Q: What does r2SCAN+rVV10 give for the reaction SiCl2(g) → SiCl2* (addition to dangling bonds; the Si atom bridges the two sites) at an atom of a step's edge and the lower terrace's nearest (bare C and bare Si) on 4H-SiC(0001) with single-bilayer steps and hydrogen passivation everywhere but the reaction site (2.62 nm² simulation cell)?
A: The formed Si-C bond length in the final state (FS) is 1.93 Å and the new Si-Si bond length in the product is 2.58 Å.